## Cl_O in a-InGaZnO4 (cooling rate 3 K/ps), at an O site originally bonded to Ga at 1.85 Å, Zn at 1.96 Å, In at 2.16 Å, In at 2.38 Å
DD-PBE0 results
remark: a learned potential made the glass; not checked against measurements; one site in one model
energy of the oxygen vacancy filling reaction with half a molecule of Cl2 (defect charge 0 unfilled and +1 filled, Fermi level at the conduction band minimum, negative if favoured): -0.27 eV
energy of the oxygen vacancy filling reaction with half a molecule of Cl2 (defect charge +2 unfilled and +1 filled, Fermi level at the conduction band minimum, negative if favoured): -2.68 eV